{"compound": "K2NpHfO6 (potassium neptunium hafnium oxide)", "space_group": "Fm-3m", "method": "hybrid DFT (HSE06)", "calculated VBM–CBM gap [eV]": 3.71}
{"compound": "RbEr2Cu3S5", "space_group": "Cmcm", "method": "DFT (r2SCAN)", "remark": "4f levels left out", "calculated VBM–CBM gap [eV]": 1.73}
{"compound": "MgCdCl4", "space_group": "C2/m", "method": "hybrid DFT (HSE06)", "calculated VBM–CBM gap [eV]": 5.39}
{"compound": "Bi2Sn2Te5 (bismuth tin telluride)", "space_group": "P-3m1", "method": "hybrid DFT (HSE06)", "calculated VBM–CBM gap [eV]": 0.70}